ordered Cd0.25Zn0.75Te in P-4m2, no. 115, ε_biax = -0.8% in the (001) plane
functional: r2SCAN
lattice strain perpendicular to the (001) planes: 0.906 %

InGa2P3 in I-4m2, -3% biaxial strain in the (001) plane
functional: r2SCAN
lattice strain perpendicular to the (001) planes: 2.673 %